When ZrSn2O6 (space group P-31m) is calculated with r2SCAN, the c33 is 236.5 GPa, the c44 is 133.7 GPa, the polycrystalline Poisson's ratio ν (Hill average) is 0.284, the longitudinal acoustic velocity (polycrystalline average) is 7.271 km/s, the speed of sound (shear waves, polycrystal) is 3.991 km/s and the Debye temperature derived from elastic moduli is 574.4 K.